With GGA-PBE, we obtain for GeTiZr (R3m, rhombohedral) a D(E) averaged from about 0.2 eV below to about 0.2 eV above EF of 0.529 states/eV per atom and a mean magnitude of the group velocity on the Fermi surface of 2.176 10⁵ m/s.